Computed values

* Mn<sub>2</sub>GeAl in P4/mmm, tetragonal: PBEsol density of states within about 0.2 eV of the Fermi energy 1.028 states/eV per atom, Fermi velocity averaged over the Fermi surface 2.412 10⁵ m/s, spin polarization near E<sub>F</sub> -81.36 %, G<sub>H</sub> 63.06 GPa, Young's modulus (Voigt–Reuss–Hill average) 169.6 GPa, C<sub>11</sub> 225.4 GPa
* Cu2Ga2SSe3 in P1: PET-OMat-S+D3(BJ) (machine-learned potential) G<sub>H</sub> 29.04 GPa, Young's modulus (Voigt–Reuss–Hill average) 76.76 GPa, Poisson's ratio (Hill) 0.321, longitudinal wave speed c<sub>L</sub> in a polycrystal 4.546 km s⁻¹, isotropic aggregate V<sub>S</sub> 2.332 km s⁻¹, Θ<sub>D</sub> (elastic) 282.7 K
* AuMgBa<sub>6</sub> in I4/mmm, tetragonal: PBEsol (remark: without LO-TO splitting) ω<sub>max</sub>(Γ) 179 cm-1
* PdNiPt<sub>2</sub>S<sub>8</sub> in P-1, triclinic: r2SCAN (remark: doubtful: it includes the strain energy of another functional's geometry) formation energy per atom -0.37 eV per atom
* InGaSe2 in Fd-3m: r2SCAN formation energy per atom -0.47 eV per atom
* Ag3TaSSe3 in R3m: HSE06 formation energy per atom -0.57 eV per atom
* MnS in P42/mnm, at 7.5 GPa: PBEsol cell parameter a 6.532 Å, lattice parameter c 3.165 Å, volumetric mass density 4.279 g/cc, mean nearest-neighbour distance 2.202 Å, shortest Mn–neighbor distance in the first coordination shell 2.202 Å, d<sub>max</sub> from Mn to its first coordination shell 2.210 Å [measured: MnS (α, Fm-3m) at ambient pressure: density 4.03 g/cm³ (pycnometric or direct)]
* MnCuCs<sub>2</sub>I<sub>5</sub>Cl in Fmm2, orthorhombic, spins parallel: PBEsol magnetization M 0.40 μ_B/atom
* BaSrRhH5 in Imm2, +2.4% uniaxial strain along [100]: PBEsol average electron effective mass 0.69 m_0
* Mo<sub>4</sub>W<sub>3</sub> in Fmm2, orthorhombic, +0.8% uniaxial strain along [001]: EAM (force field) elastic strain energy 1.110 meV per atom, tension-positive uniaxial stress 2.823 GPa
* AlBNP in C2/m, monoclinic, at 10 GPa: vdW-DF2 average electron effective mass 0.58 m_0
* LaPbNaBr<sub>6</sub> in P3, trigonal: GW (G₀W₀@HSE06) calculated band-gap energy 5.07 eV